First-principles data

DFT-r2SCAN gives orthorhombic Co6 Mg1 Zn6 (space group Immm) a resistivity times mean free path along worst axis of 15.4 ×10⁻¹⁶ Ω m² and a spin polarisation of current of 75 %.
DFT-r2SCAN gives monoclinic Ba3 In2 (space group C2/c) a resistivity times mean free path along worst axis of 72.1 ×10⁻¹⁶ Ω m².
DFT-r2SCAN gives monoclinic Ge1 La2 Pt5 (space group Cm) a resistivity times mean free path along worst axis of 35.3 ×10⁻¹⁶ Ω m².
r2SCAN+rVV10 predicts that tetragonal Bi5 Ca2 La1 (space group I4/mmm) has a resistivity times mean free path along worst axis of 23.0 ×10⁻¹⁶ Ω m².
DFT-r2SCAN predicts that rhombohedral Au4 Ir3 La8 Rh1 (space group R3̄m) has a resistivity times mean free path along worst axis of 30.1 ×10⁻¹⁶ Ω m².
r2SCAN+rVV10 predicts that Ca5Al2Bi6 (space group Pbam) has a resistivity times mean free path along worst axis of 216 ×10⁻¹⁶ Ω m².
DFT-r2SCAN predicts that TiPd6Cu2 (space group C2/m) has a resistivity times mean free path along worst axis of 23.2 ×10⁻¹⁶ Ω m².
DFT-r2SCAN gives rhombohedral Ba1 Pt9 Y2 (space group R3̄m) a resistivity times mean free path along worst axis of 25.3 ×10⁻¹⁶ Ω m².
DFT-r2SCAN gives orthorhombic Au3 Sr1 (space group Pnma) a resistivity times mean free path along worst axis of 30.8 ×10⁻¹⁶ Ω m².
DFT-r2SCAN predicts that orthorhombic Ge1 La6 Sn2 (space group Amm2) has a resistivity times mean free path along worst axis of 37.7 ×10⁻¹⁶ Ω m² and a spin polarisation of current of 0.0 %.
DFT-r2SCAN gives orthorhombic Mo1 V5 W6 (space group Immm) a resistivity times mean free path along worst axis of 8.60 ×10⁻¹⁶ Ω m².
DFT-r2SCAN gives tetragonal Cr3 Cu1 Ni12 (space group P4/mmm) a resistivity times mean free path along worst axis of 29.6 ×10⁻¹⁶ Ω m² and a spin polarisation of current of 7 %.
DFT-r2SCAN gives Pd6Ag5Al (space group Cmmm) a resistivity times mean free path along worst axis of 17.7 ×10⁻¹⁶ Ω m².
DFT-r2SCAN predicts that tetragonal B4 Rh4 Sr1 (space group P4₂/n) has a resistivity times mean free path along worst axis of 38.3 ×10⁻¹⁶ Ω m².
DFT-r2SCAN predicts that tetragonal Cr1 Ir2 Mo1 (space group P4/mmm) has a resistivity times mean free path along worst axis of 11.4 ×10⁻¹⁶ Ω m².
DFT-r2SCAN predicts that tetragonal As4 Rh3 Sr2 (space group P4mm) has a resistivity times mean free path along worst axis of 294 ×10⁻¹⁶ Ω m².
DFT-r2SCAN predicts that hexagonal Co1 Ir5 (space group P6̄2m) has a resistivity times mean free path along worst axis of 13.5 ×10⁻¹⁶ Ω m².
DFT-r2SCAN predicts that tetragonal Ga1 Ti5 Zn2 (space group I4/mmm) has a resistivity times mean free path along worst axis of 34.9 ×10⁻¹⁶ Ω m² and a spin polarisation of current of 1 %.
DFT-r2SCAN predicts that Au4Zn (space group I4/m) has a resistivity times mean free path along worst axis of 9.25 ×10⁻¹⁶ Ω m².
r2SCAN+rVV10 gives tetragonal Bi1 Ca4 O1 Pt1 (space group I4mm) a resistivity times mean free path along worst axis of 130 ×10⁻¹⁶ Ω m².
DFT-r2SCAN gives monoclinic Cu1 Pt2 Zn4 (space group P2₁/c) a resistivity times mean free path along worst axis of 20.3 ×10⁻¹⁶ Ω m².
DFT-r2SCAN gives orthorhombic Cr1 Si1 Ti1 (space group Pnma) a resistivity times mean free path along worst axis of 79.3 ×10⁻¹⁶ Ω m².
DFT-r2SCAN gives orthorhombic Ca1 Mg2 Pt1 (space group Cmcm) a resistivity times mean free path along worst axis of 18.4 ×10⁻¹⁶ Ω m².
r2SCAN+rVV10 predicts that orthorhombic Ba8 Bi3 Sb2 (space group Cmmm) has a resistivity times mean free path along worst axis of 165 ×10⁻¹⁶ Ω m² and a spin polarisation of current of 76 %.